First-principles data

ordered Ga0.2Al0.8N (space group #87)
functional: DFT (PBEsol)
bulk modulus: 257 GPa

Fe4PdPt3 (space group #47)
functional: HSE06 hybrid DFT
bulk modulus: 187 GPa

EuFLiTe (space group #129)
functional: r2SCAN meta-GGA
bulk modulus: 43 GPa

BaO6W2 (space group #162)
functional: PET-OMAD-S (machine-learned potential)
bulk modulus: 81 GPa

Cr2Nb3 (space group #139)
functional: SevenNet-l3i5 (machine-learned potential)
bulk modulus: 177 GPa

Bi2CaO6Zr (space group #146)
functional: SevenNet-0 (machine-learned potential)
bulk modulus: 69 GPa

Cu4Zn5 (space group #139)
functional: PET-MAD-S 1.6 (machine-learned potential)
remark: doubtful: it relaxed to a cell whose proportions differ from the given one's by over 8%
bulk modulus: 110 GPa

Fe5Mn4Si3 (space group #44)
functional: SevenNet-0 (machine-learned potential)
bulk modulus: 183 GPa

Mn5Pt (space group #189), constrained to the Mn5Ni lattice
functional: SevenNet-l3i5 (machine-learned potential)
bulk modulus: 443 GPa

Ag3HfLiTe4 (space group #215)
functional: r2SCAN meta-GGA
bulk modulus: 29 GPa

NaMnO2 (space group P-1)
functional: DFT (PBEsol)
bulk modulus: 96 GPa

Al2Au2Li2Sr (space group #166), constrained to the SrMg2Au2Al2 lattice
functional: DFT (PBEsol)
bulk modulus: 32 GPa

AlNiRu (space group #156)
functional: PET-OMat-S (machine-learned potential)
bulk modulus: 173 GPa

AsSbTe3 (space group #1)
functional: PET-OMat-S+D3(BJ) (machine-learned potential)
bulk modulus: 27 GPa

Co2PdSi2 (space group #156)
functional: PET-OMat-S (machine-learned potential)
bulk modulus: 157 GPa

BaSrGe2Se4 (space group P2/m), on the lattice of BaSrSn2Se4
functional: r2SCAN meta-GGA
bulk modulus: 33 GPa